Computed values

Crystal	Symmetry	Case	Theory	Remark	Substitution energy [eV]
NbMoS₄	Cm	phosphorus substitutional on sulfur (site 3 of 4), 1 in 24	PET-MAD-S 1.6 (machine-learned potential)	doubtful: it includes the strain energy of another functional's geometry	1.74
CaZn₂Sb₂	P3̄m1	sulfur substitutional on antimony, 1 in 12	GGA-PBEsol	-	-0.57
SrNb₃O₆	R3m	barium substitutional on strontium, 1 in 7	GGA-PBEsol	-	0.11
SrAl₂Si₂	P3̄m1	zinc substitutional on aluminum, 1 in 12	LDA	doubtful: it includes the strain energy of another functional's geometry	0.51